Q: What does r²SCAN give for cubic CuCoZr2 [Fm-3m, #225]?
A: The magnetic moment is 0.09 Bohr magnetons per atom.